Computed values

| Crystal | Space group | System | Functional | Remark | Result |
|---|---|---|---|---|---|
| Ta3Os | Pm-3n, No. 223 | -1.5% axial strain in the [110] direction | GGA-PBEsol | - | cell volume per atom 16.6 Å³ per atom |
| Zr4V5 | I4/mmm | spins alternating (001) planes | GGA-PBEsol | - | lattice parameter along the a axis 9.867 Å; unit-cell parameter c 3.123 Å; calculated density 6.769 g/cm^3; average nearest-neighbour interatomic distance 2.647 Å |
| Pb3Ge2O7 | R-3c, No. 167 | - | GGA-PBEsol | - | hole effective mass (harmonic mean over directions) 1.475 m₀; Hill-averaged shear modulus G_H 10.64 GPa; Hill-averaged Young's modulus 27.67 GPa; elastic constant C11 23.97 GPa; elastic constant C12 9.76 GPa |
| Ag2VPO6 | C2/m, No. 12 | - | GGA-PBEsol | doubtful | average electron effective mass 3.27 m₀ |
| La6GeTe3S2 | C2/m, No. 12 | - | HSE12s+SOC | - | density of states N(E) averaged over approximately E_F ± 0.4 eV 0.380 states/eV per atom |
| Pt8Al | I4/mmm, No. 139 | - | MEAM (force field) | without LO-TO splitting | highest-frequency Γ mode without LO–TO splitting 310 cm⁻¹ |
| Zn2CrS4 | Ama2 | - | rev-vdW-DF2 | - | net spin moment 0.29 μ_B/atom |
| VCu7 | Fm-3m, No. 225 | - | GGA-PBEsol | - | softest optical mode frequency at q = 0 (negative if unstable) 104.8 cm⁻¹ |